DFT results

Formula, Symmetry, Method, Remark, Result
Sc3AsS2, P-3m1, r2SCAN, "metallic, and in good metals electrons carry most of the heat", electronic contribution to the thermal conductivity at 300 K (Wiedemann–Franz law) 25 W m⁻¹ K⁻¹; bulk-to-shear modulus ratio 1.63; longitudinal elastic wave velocity (v_l) 6.66 km/s; transverse sound velocity 3.87 km/s; mean sound velocity v_m 4.29 km/s; characteristic Debye temperature Θ 482 K; minimum lattice thermal conductivity 1.1 W m⁻¹ K⁻¹
ThFe4Al8, I4/mmm, r2SCAN, "metallic, and in good metals electrons carry most of the heat", "electronic contribution to the thermal conductivity (WF law, PBEsol, 300 K) 20 W m⁻¹ K⁻¹; bulk-to-shear modulus ratio 1.37; longitudinal elastic wave velocity (v_l) 6.39 km/s; transverse sound velocity 3.89 km/s; mean sound velocity v_m 4.29 km/s; characteristic Debye temperature Θ 518 K; minimum lattice thermal conductivity 1.3 W m⁻¹ K⁻¹"
SrPdAgGe2, I-4m2, r2SCAN, "metallic, and in good metals electrons carry most of the heat", electronic contribution to the thermal conductivity at 300 K (Wiedemann–Franz law) 37 W m⁻¹ K⁻¹; bulk-to-shear modulus ratio 2.29; longitudinal elastic wave velocity (v_l) 4.20 km/s; transverse sound velocity 2.21 km/s; mean sound velocity v_m 2.47 km/s; characteristic Debye temperature Θ 268 K; minimum lattice thermal conductivity 0.64 W m⁻¹ K⁻¹
Co2FeSi, P4/mmm, r2SCAN, "metallic, and in good metals electrons carry most of the heat", "electronic contribution to the thermal conductivity (WF law, PBEsol, 300 K) 56 W m⁻¹ K⁻¹; bulk-to-shear modulus ratio 2.05; longitudinal elastic wave velocity (v_l) 6.72 km/s; transverse sound velocity 3.66 km/s; mean sound velocity v_m 4.08 km/s; characteristic Debye temperature Θ 546 K; minimum lattice thermal conductivity 1.6 W m⁻¹ K⁻¹"
Ag3Au, I4/mmm, r2SCAN, "metallic, and in good metals electrons carry most of the heat", electronic contribution to the thermal conductivity at 300 K (Wiedemann–Franz law) 290 W m⁻¹ K⁻¹; bulk-to-shear modulus ratio 3.84; longitudinal elastic wave velocity (v_l) 3.52 km/s; transverse sound velocity 1.55 km/s; mean sound velocity v_m 1.75 km/s; characteristic Debye temperature Θ 201 K; minimum lattice thermal conductivity 0.55 W m⁻¹ K⁻¹
Ni2CuAl, P4/mmm, r2SCAN, "metallic, and in good metals electrons carry most of the heat", electronic contribution to the thermal conductivity at 300 K (Wiedemann–Franz law) 84 W m⁻¹ K⁻¹; bulk-to-shear modulus ratio 2.08; longitudinal elastic wave velocity (v_l) 6.35 km/s; transverse sound velocity 3.44 km/s; mean sound velocity v_m 3.83 km/s; characteristic Debye temperature Θ 510 K; minimum lattice thermal conductivity 1.5 W m⁻¹ K⁻¹
CaIn2Ge2, P-3m1, r2SCAN, "metallic, and in good metals electrons carry most of the heat", "electronic contribution to the thermal conductivity (WF law, PBEsol, 300 K) 18 W m⁻¹ K⁻¹; bulk-to-shear modulus ratio 1.67; longitudinal elastic wave velocity (v_l) 4.09 km/s; transverse sound velocity 2.36 km/s; mean sound velocity v_m 2.62 km/s; characteristic Debye temperature Θ 267 K; minimum lattice thermal conductivity 0.57 W m⁻¹ K⁻¹"
NbRhIrPt, Pmmm, r2SCAN, "metallic, and in good metals electrons carry most of the heat", electronic contribution to the thermal conductivity at 300 K (Wiedemann–Franz law) 42 W m⁻¹ K⁻¹; bulk-to-shear modulus ratio 1.87; longitudinal elastic wave velocity (v_l) 5.60 km/s; transverse sound velocity 3.13 km/s; mean sound velocity v_m 3.49 km/s; characteristic Debye temperature Θ 422 K; minimum lattice thermal conductivity 1.1 W m⁻¹ K⁻¹